Computed values

With r2SCAN+rVV10, we obtain for Al(100) + 3.1 Cl/nm² (adsorbed on the bare surface) (1.27 nm² cell) (remark: a rebuilt layer, which a real surface needn't reach) a number of severed backbonds in the slab cell of 14. With r2SCAN+rVV10, we obtain for TiN(111), with a full layer of O in the places of the next N, after adsorbing 6.5 F per nm² (0.93 nm² cell) (remark: a rebuilt layer, which a real surface needn't reach) a number of severed backbonds in the slab cell of 9.